First-principles data

DFT (r2SCAN) gives GaAlAs2 (P-4m2) with Zn on 6.25% of the Al sites (6.8×10²⁰ cm⁻³) (ordered alloy, periodic array of neutral dopants, at the undoped r2SCAN lattice, no spin-orbit coupling) (remark: the same calculation in HSE06 missed its lab check) an optical effective mass along c (undoped host with as many holes in rigid bands) of 0.482 m_e and an optical effective mass perpendicular to c (undoped host with as many holes in rigid bands) of 0.485 m_e.